DFT results

B4 ZnO, sulfur substituting for oxygen, charge +1, spin 1/2, about C1 symmetry, nucleus: Zn with 3 O at 1.95 to 1.96 Å and 1 S at 2.27 Å, 2.27 Å from the atom with the most spin | r2SCAN on HSE06 geometries (remark: this charge is never the stable one; not fully relaxed; probably depends on the cell's size; sensitive to the k-mesh; the isotropic part lacks core polarization) | isotropic hyperfine coupling constant of ⁶⁷Zn: -5.87 MHz | axial component (A∥ − A_iso)/2 of the ⁶⁷Zn hyperfine tensor: -0.91 MHz
InGaZnO4 (P2/m), Al on Zn's site next to Li on Zn's site, Ga and Zn ordered in rows, charge +1, spin 1/2, about C1 symmetry, nucleus: Zn with 4 O at 1.96 to 2.04 Å, 2.04 Å from the atom with the most spin | r2SCAN on HSE06 geometries (remark: the isotropic part lacks core polarization) | isotropic hyperfine coupling constant of ⁶⁷Zn: -14.5 MHz | axial component (A∥ − A_iso)/2 of the ⁶⁷Zn hyperfine tensor: -1.18 MHz
alpha-Al2O3 (R-3c), Zn on Al's site next to Zn on Al's site, charge +1, spin 3/2, about C1 symmetry, nucleus: Zn with 6 O at 1.92 to 2.14 Å, part of the defect, 2.05 Å from the atom with the most spin | DD-PBE0 on HSE06 geometries (remark: the ground state is unsure; the isotropic part lacks core polarization) | isotropic hyperfine coupling constant of ⁶⁷Zn: -42.0 MHz | axial component (A∥ − A_iso)/2 of the ⁶⁷Zn hyperfine tensor: 2.36 MHz